Al3Ti [I4/mmm], free-standing 2.97 nm thick (112) film, D022 structure, 13 atomic layers
functional: r²SCAN
remark: magnetic here, unlike the bulk, perhaps spuriously
relaxed interlayer spacing (layers 1 and 2 from the top): 2.281 Å
relaxed interlayer spacing (layers 2 and 3 from the top): 2.294 Å
relaxed interlayer spacing (layers 3 and 4 from the top): 2.284 Å

Ta2N [P-3m1], free-standing 2.45 nm thick (0001) film, 15 atomic layers, both faces Ta-terminated and cut 1.26 Å above the next N layer
functional: r²SCAN
relaxed interlayer spacing (layers 1 and 2 from the top): 1.238 Å
relaxed interlayer spacing (layers 2 and 3 from the top): 1.234 Å
relaxed interlayer spacing (layers 3 and 4 from the top): 2.364 Å

Al2Sc [Fd-3m], isolated 1.69 nm thick (110) slab, 13-layer slab, Al-terminated on both sides
functional: r²SCAN
relaxed interlayer spacing (layers 1 and 2 from the top): 1.190 Å
relaxed interlayer spacing (layers 2 and 3 from the top): 1.403 Å
relaxed interlayer spacing (layers 3 and 4 from the top): 1.341 Å

OsSi [Pm-3m], isolated 2.91 nm thick (110) slab, number of atomic layers N = 14
functional: r²SCAN
relaxed interlayer spacing (layers 1 and 2 from the top): 2.067 Å
relaxed interlayer spacing (layers 2 and 3 from the top): 2.078 Å
relaxed interlayer spacing (layers 3 and 4 from the top): 2.078 Å